DFT results

Pca2_1 HfO2:(Y,Sc) with 3.12% Y and 3.12% Sc on the cation sublattice and 1.56% charge-compensating V_O on the O sublattice, zero stress, one Hf30YScO63 special quasirandom structure (SQS) / DFT (PBEsol) / average low-frequency dielectric constant at constant strain 22.1 / ε_11^S (static, a = long axis) 19.7 / static relative permittivity ε_r along the b axis at constant strain 23.9 / clamped static relative permittivity along the polar axis c 22.6
zincblende InP, substitutional Cl impurity at the P site / DD-RSH-CAM / d_NN(Cl–In) at q = 0 2.55 angstrom / off-centre displacement of the Cl atom at charge 0 1.14 angstrom
a-Si3N4 with an areal density of 4.3 per nm² for NH2 and 4.3 per nm² for NH, reaction N-H* + SiHCl3 → N-SiCl3* + H2, 1.16 nm² supercell, gas pressure 10 Pa / transition-state theory on r2SCAN+rVV10 (remark: this method missed its lab check on sticking probabilities; includes a surface proton's move; its edge-sharing tetrahedra may be unusually reactive; one patch of a glass that a learned potential made; other bonds change too; the slab has a lower form; with estimated vibrations) / lg(r_net / s⁻¹) per site, competing pathways excluded, T = 150 °C -1.8 / lg(r_net / s⁻¹) per site, competing pathways excluded, T = 250 °C -1.7 / lg(r_net / s⁻¹) per site, competing pathways excluded, T = 350 °C -1.6 / lg(r_net / s⁻¹) per site, competing pathways excluded, T = 450 °C -1.5
near-interface interstitial H atom in the Al2O3-on-GaN(0001) stack, z = 2.0 Å into the a-Al2O3 from interface 2, GaN N face (000-1) against amorphous Al2O3, coordination 1 O (q = +1) and 2 Al (q = -1) / HSE06 hybrid DFT (remark: one site in one model; this method missed its lab check) / 1H isotropic hyperfine interaction at the main spin-bearing atom, charge state 0 1272.0 MHz
a-InGaZnO4, O atom (bonded to 3 In and 1 Ga; 2.95 Å from the defect) at interstitial H (charge +1; as a hydroxyl; nearest metals Ga at 2.5 Å, In at 2.6 Å, In at 2.8 Å, Zn at 2.8 Å and Ga at 2.8 Å) / HSE06 on r2SCAN geometries (remark: such values missed their lab check; a learned potential made the glass; the sign means little, as η is near 1) / ¹⁷O quadrupolar coupling constant C_Q -4.12 MHz
transfer of one H atom from adsorbed cyclo[CCHCHCHCH] to the surface, giving cyclo[CCCHCHCH]*, on the silicon-terminated (111) facet of CoSi2 / harmonic transition-state theory on r2SCAN+rVV10//rev-vdW-DF2 (remark: the same calculation in rev-vdW-DF2 missed its lab check on barriers) / log10 k_fwd (s⁻¹) at 200 °C 3.1 / log10 k_fwd (s⁻¹) at 300 °C 4.8 / log10 k_fwd (s⁻¹) at 400 °C 6.0 / log10 of the reverse rate coefficient in s⁻¹ per surface site at 300 °C, for unit coverages of the reacting species 4.6
diamond (C), H in an interstitial position, charge 0, spin 1/2, about D3d symmetry, nucleus: C with 4 C at 1.54 to 1.56 Å, 2.53 Å from the atom with the most spin, mean of 12 alike / r2SCAN on HSE06 geometries (remark: in a test radical the isotropic part was over 25% off the all-electron value) / ¹³C Fermi contact term a 6.47 MHz / dipolar part of the ¹³C hyperfine interaction, (A∥ − A_iso)/2 0.82 MHz
Cu1 Si1 Zr1 (space group #62), r²SCAN geometry, b < a < c setting / r2SCAN + Boltzmann transport with a constant mean free path (remark: this method missed its lab check) / ordinary low-field Hall coefficient R_H for B ∥ a at 295 K (negative for electrons) 3.46 ×10⁻¹⁰ m³/C / low-field Hall coefficient R_0 for H ∥ b at T = 295 K 3.90 ×10⁻¹⁰ m³/C / ordinary part of the weak-field Hall coefficient at 295 K for H//c (R_H < 0 if electron-like) 1.17 ×10⁻¹⁰ m³/C / ordinary R_H at 295 K (low-field limit, directional average, negative if electron-like) 2.84 ×10⁻¹⁰ m³/C
diamond cubic Si, substitutional Tc atom, charge 0, spin 1/2, about D2d symmetry, nucleus: Si with 4 Si at 2.35 to 2.36 Å, 3.87 Å from the atom with the most spin, mean of 8 alike / DD-PBE0 on HSE06 geometries (remark: the isotropic part lacks core polarization) / ²⁹Si isotropic hf coupling (A_xx + A_yy + A_zz)/3 -2.93 MHz / ²⁹Si anisotropic hyperfine parameter b (with A∥ = a + 2b) -0.77 MHz
the aqueous conversion of [Hf(C3H2O4)(H2O)6]²⁺ (square antiprismatic, singlet, ligand bound by 2 carboxyl O) to [Hf(C3H3O4)(OH)(H2O)4]²⁺ (pentagonal bipyramidal, singlet, ligand bound by 2 carboxyl O, protonated at carboxyl O), balanced by liquid water; ligand, in any protonation state: malonate / PBE0-D3(BJ)/SMD//B3LYP-D4 with no outer waters (remark: not checked against measurements) / standard Gibbs free energy change at 25 °C 2.9 kJ/mol
baddeleyite-type HfO2, complex formed by H in an interstitial position and a substitutional F impurity at the O site, minimum-energy configuration at every charge state / HSE06 hybrid DFT (remark: not checked against measurements) / lowest eigenvalue of the elastic dipole tensor in charge state 0 (positive for lattice expansion) -2.3 eV / intermediate eigenvalue of the elastic dipole tensor in charge state 0 (positive for lattice expansion) 1.2 eV / highest principal component of the elastic dipole tensor, P_max (charge state 0, positive for expansion of the host) 6.1 eV
non-crystalline Al2O3 with 7.2 surface OH groups per square nanometer, reaction O-[C4H12NSi]* + Mo(NtBu)2(NMe2)2 → O-Mo(NtBu)2(NMe2)* + [C4H12NSi]NMe2 (Mo(NtBu)2(NMe2)2 = bis(tert-butylimido)bis(dimethylamido)molybdenum) at a full inhibitor layer of bis(dimethylamino)dimethylsilane (bound by SiMe2(NMe2)2 + H* → SiC4H12N* + C2H7N; 1.8 per nm²), 1.11 nm² supercell, gas pressure 10 Pa / transition-state theory on ωB97M-V//r2SCAN+rVV10 (remark: not checked against measurements; a higher saddle may lie on the way; an unconfirmed saddle; crowded by its periodic images; one patch of a glass that a learned potential made; the slab has a lower form; with estimated vibrations) / log k (base 10, k in s⁻¹) for the surface reaction from the adsorbed state at 250 °C -21.5
wurtzite ZnO with Be on 8.33% of the cation sites, stress-free, one quasi-random Zn44Be4O48 cell, single domain / HSE06 hybrid DFT (remark: not checked against measurements) / elastic modulus C11 222 GPa / elastic modulus C12 121 GPa / elastic modulus C13 105 GPa / elastic modulus C33 230 GPa / elastic modulus C44 47 GPa
rutile TiO2 with 2 Y for Ti and 1 Mo for Ti in 8 formula units, lowest arrangement found, stress-free, space group Imm2, the ideal rutile cell's axes a ≤ b, single domain at 0 K and fixed strain / DFT (PBEsol) (remark: the same calculation in r2SCAN+rVV10 missed its lab check; the cell is polar, so this may be a frozen ferroelectric's response; undoped rutile TiO2 comes out much too soft) / mean static relative permittivity 42.7 / a-axis static dielectric constant 46.1 / total (electronic + ionic) dielectric constant along b 46.1 / total (ionic + electronic) dielectric constant in the c direction 35.9
Al1 Sb1 (space group #216), substitutional Zn impurity at the Al site, μ_i = μ_i(pure element) for every species / r2SCAN+rVV10 with HSE06 band edges (remark: not checked against measurements) / ΔH_f (E_F = E_VBM + E_g/2) 0.30 eV / most stable charge state with the Fermi level at midgap -1 e
Ta (space group Im-3m), step along [001] on the (110) surface, unreconstructed, one layer high / DFT (PBEsol) (remark: the same calculation in r2SCAN+rVV10 missed its lab check) / isolated-step energy per unit length (extrapolated from terrace widths of 4.6 to 13.9 Å) 144.9 meV/Å